Simulation summary

Task: estimate the SevenNet-0 (machine-learned potential) result for FeNi₃Si₂ [P3̄m1, no. 164].
Answer: formation energy per atom -0.46 eV per atom

Task: estimate the DFT-r2SCAN result for KIn2CAs [P4mm].
Answer: formation energy per atom 0.32 eV per atom

Task: estimate the DFT-PBEsol result for TiCoIrAl [Pmmm, no. 47].
Answer: formation energy per atom -0.72 eV per atom

Task: estimate the PBE+U result for Li₃Fe₃OF₇ [Cc, no. 9].
Answer: formation energy per atom -2.66 eV per atom

Q: What does DFT-r2SCAN give for SrGa2H2 [P-3m1]?
A: The formation energy per atom is -0.52 eV per atom.

Q: What does DFT-r2SCAN give for Ti₃Co₃Ge₂Si [P6̄, no. 174]?
A: The formation energy per atom is -0.61 eV per atom.

Q: What does MACE-MPA-0 (machine-learned potential) give for InGaAlN3 [Cm]?
A: The formation energy per atom is -0.60 eV per atom.

Task: estimate the DFT-PBE result for AgAu₂Sn [F4̄3m, no. 216].
Answer: formation energy per atom -0.03 eV per atom

Q: What does DFT (LDA) give for Hg₂O [Pn3̄m, no. 224]?
A: The formation energy per atom is -0.01 eV per atom.

Q: What does PBE+D3(BJ) give for W3ReS6Se2 [P3m1]?
A: The formation energy per atom is -0.73 eV per atom.

Q: What does DFT-PBE give for TaNb₃N₄ [Pmm2, no. 25] (remark: doubtful: it includes the strain energy of another functional's geometry)?
A: The formation energy per atom is -1.16 eV per atom.

Task: estimate the DFT-PBEsol result for SiWO₅ [I4mm, no. 107].
Answer: formation energy per atom -2.24 eV per atom

Q: What does DFT-PBE give for La₂BiAlO₆ [R3̄, no. 148]?
A: The formation energy per atom is -2.70 eV per atom.

Task: estimate the DFT-PBE result for CrMoN₂ [P3̄m1, no. 164] (remark: doubtful: it includes the strain energy of another functional's geometry).
Answer: formation energy per atom -0.44 eV per atom

Task: estimate the DFT-PBE result for Co₂Ge [Pnma, no. 62] (remark: doubtful).
Answer: formation energy per atom -0.14 eV per atom

Q: What does AM05 give for Ge₂Sc₂Te₅ [R3m, no. 160] (remark: doubtful: it includes the strain energy of another functional's geometry)?
A: The formation energy per atom is -0.69 eV per atom.